With r2SCAN+rVV10, we obtain for I-42d ZnSiAs2(110) on I-42d CuInS2(110) a separation work of 1.55 J m-2, a shortest interatomic distance across the interface of 2.21 Å and an interface dipole energy of 0.05 eV.
Calculations on Li(110) on B-ended MoB2(0001) (rhombohedral MoB2 structure) with r2SCAN+rVV10 yield an ideal work of separation (W_sep) of 3.60 J m-2, a W_adh (upper limit 2 × metal surface energy) of 1.10 J m-2, a contact angle (CA) of 0 ° and an interfacial distance of 1.53 Å.
Calculations on Cr(110) on top of TiAl-ended Ti3AlC(001) (antiperovskite structure) with r2SCAN+rVV10 yield an ideal work of separation (W_sep) of 3.33 J m-2, a W_adh (upper limit 2 × metal surface energy) of 3.33 J m-2, a contact angle (CA) of 86 ° and an interfacial distance of 2.26 Å.
Calculations on MgI2(0001) (P-3m1) on top of YScO3(110) (Pnma) with r2SCAN+rVV10 yield a separation work of 0.26 J m-2, a shortest interatomic distance across the interface of 3.17 Å and an interface dipole potential of 0.03 eV.
Calculations on LaZn(100) (Pm-3m) on top of TiNiSn(100) (F-43m) with r2SCAN+rVV10 (remark: this method failed a lab check: work of separation) yield a separation work of 2.70 J m-2.
With r2SCAN+rVV10, we obtain for Ba2TiO4(010) (P21/c) on top of Zn2SnO4(101) (Imma) [spinel (111)] a separation work of 1.45 J m-2, a shortest interatomic distance across the interface of 1.88 Å and an interface dipole potential of -2.24 eV.
With r2SCAN+rVV10, we obtain for Ta(110) (Im-3m) on top of LaVO4(010) (P21/c) (remark: this method failed a lab check: work of separation) a separation work of 2.22 J m-2.
With r2SCAN+rVV10, we obtain for MgGeN2(010) (Pna21) on top of SrSb2O6(10-12) (P-31m) a separation work of 1.79 J m-2, a shortest interatomic distance across the interface of 1.85 Å and an interface dipole potential of 0.18 eV.
With r2SCAN+rVV10, we obtain for Pnma LaFeO3(100) on R3m BaTiO3(11-20) a separation work of 2.74 J m-2, a shortest interatomic distance across the interface of 2.00 Å and an interface dipole potential of 0.26 eV.
Calculations on PdSi(011) (Pnma) on top of Hf3Ge2(100) (P4/mbm) with r2SCAN+rVV10 yield a separation work of 3.23 J m-2, a shortest interatomic distance across the interface of 2.40 Å and a contact potential difference of 1.46 eV.
With r2SCAN+rVV10, we obtain for SrTe(100) (Fm-3m) on top of ZnSiAs2(110) (I-42d) a separation work of 0.39 J m-2, a shortest interatomic distance across the interface of 2.72 Å and an interface dipole potential of -1.41 eV.
Calculations on Pnma Cr3C(010) on P63/mmc Pt2B(0001) with r2SCAN+rVV10 yield a separation work of 5.25 J m-2, a shortest interatomic distance across the interface of 2.53 Å and a contact potential difference of -0.66 eV.
With r2SCAN+rVV10, we obtain for LaPd3(100) (Pm-3m) on top of SnTe(100) (Fm-3m) (remark: this method failed a lab check: work of separation) a separation work of 1.89 J m-2.
With r2SCAN+rVV10, we obtain for TiAl(101) on HfO2(−111) (baddeleyite structure) (remark: this method failed a lab check: a work of adhesion's change between two substrates) an ideal work of separation (W_sep) of 1.54 J m-2, a W_adh (upper limit 2 × metal surface energy) of 1.54 J m-2 and a contact angle (CA) of 104 °.
With r2SCAN+rVV10, we obtain for R-3 MgTiO3(0001) on R-3c Fe2O3(0001) a separation work of 2.95 J m-2, a shortest interatomic distance across the interface of 2.09 Å and an interface dipole potential of -0.82 eV.
Calculations on Au(111) on Ta-ended Ta2N(0001) (ε-Fe2N structure) with r2SCAN+rVV10 yield an ideal work of separation (W_sep) of 4.00 J m-2, a W_adh (upper limit 2 × metal surface energy) of 2.45 J m-2, a contact angle (CA) of 0 ° and an interfacial distance of 2.10 Å.